compound; symmetry; case; functional; remark; result
vacancy-ordered double perovskite Cs2SnCl6; Fm-3m; Sr substituting for Cs, 1 in 8; DFT (PBE); -; "⟨d⟩ from the doped site to its 12 NNs 3.550 Å; relative variation of the volume per atom -1.075 %"
LiCdC12; P6/mmm; Pb substituting for Cd, 1 in 4; DFT (PBEsol); doubtful; ⟨d⟩ from the doped site to its 12 NNs 3.551 Å
ZrHfBa2O6; P4/mmm, tetragonal; Ca_{Ba}, site fraction 1/6; r2SCAN meta-GGA; doubtful: the cells may differ in a second way, such as a distortion that only some of them made, so their differences needn't come from the stated change; ⟨d⟩ from the doped site to its 12 NNs 2.928 Å
Ba2TiPbO6; Fm-3m; Y substituting for Ba, 1 in 6; DFT (PBEsol); doubtful: the result may have an error that comes from the set-up or the analysis; ⟨d⟩ from the doped site to its 12 NNs 2.831 Å